First-principles data

Compound  Case  Theory  Remark  Result
reaction AlH3(N(CH3)3)* → AlH2(N(CH3)3)* + H* on Al-terminated θ-CuAl2(001) precovered with 2.2 acac per nm²  1.83 nm² cell, acac: acetylacetonate  rev-vdW-DF2  this method missed its lab check on clean surfaces' barriers; the layer has a lower arrangement that the search missed; the barrier may be too high, as the path starts above the reactants' lowest state; the layer rearranges into a higher form than its reference, and a lower one may exist  E$_{a}$,app (from the gas-phase reactant) -0.11 eV
reaction Rh(cod)(Cp)* → Rh(cyclo[CCHCHCHCH])(cod)* + H* on Rh(111)  cod: 1,5-cyclooctadiene  RPBE//rev-vdW-DF2  -  E$_{a}$,app (from the gas-phase reactant) 0.83 eV
reaction Ir(EtCp)(chd)* → Ir(cyclo[CH2CHCHCHCHCH])(EtCp)* + H* on Ir(111) precovered with 7.4 O per nm²  1.61 nm² cell, chd: 1,3-cyclohexadiene  rev-vdW-DF2  this method missed its lab check on clean surfaces' barriers; any barrier to entering the layer is left out  E$_{a}$,app (from the gas-phase reactant) -0.70 eV
reaction Ru(PhEt)(chd)* → Ru(cyclo[CH2CHCHCHCHCH])(PhEt)* + H* on Ru(0001) precovered with 0.6 PhEt per nm²  1.59 nm² cell, PhEt: ethylbenzene, chd: 1,3-cyclohexadiene  r2SCAN+rVV10//rev-vdW-DF2  the same calculation in rev-vdW-DF2 missed its lab check on clean surfaces' barriers; any barrier to entering the layer is left out  E$_{a}$,app (from the gas-phase reactant) -0.90 eV
surface reaction TiBr$_{4}$(ads) → TiBr$_{3}$(ads) + Br(ads) on C49-TiSi$_{2}$(021) with Si termination (lattice parameters a < c < b)  -  RPBE//rev-vdW-DF2  DFT didn't follow the whole path  E$_{a}$,app (from the gas-phase reactant) 0.56 eV
the reaction SiH4* → SiH3* + H* on Si-terminated tetragonal MoSi2(112) precovered with 16.9 Si per nm²  1.24 nm² cell  rev-vdW-DF2  this method missed its lab check on clean surfaces' barriers; the layer has a lower arrangement that the search missed; the surface itself rearranges; counts from the reactant's rearranged layer  E$_{a}$,app (from the gas-phase reactant) 0.11 eV
reaction MoCp(CO)2(NO)* → MoCp(CO)(NO)* + CO* on Mo(321) precovered with 1.8 (Cp) per nm²  simulation cell of 1.67 nm² in the surface plane  optB88-vdW//rev-vdW-DF2  the same calculation in rev-vdW-DF2 missed its lab check on clean surfaces' barriers  E$_{a}$,app (from the gas-phase reactant) -5.01 eV; change in transition-state energy from the clean surface, with both energies relative to the gas 0.57 eV
the reaction SiH3OC(CH3)(CHC(CH3)(O))* → SiH2OC(CH3)(CHC(CH3)(O))* + H* on Cu(111)  -  optB88-vdW//rev-vdW-DF2  the same calculation in rev-vdW-DF2 missed its lab check; it probably has a faster way to split  E$_{a}$,app (from the gas-phase reactant) -0.67 eV